Q: What does r2SCAN give for Y$_2$Se$_3$ [C2/m, #12] ((001) plane strained biaxially by -3%)?
A: The calculated lowest direct band-gap energy E$_{dir}$ is 2.114 eV.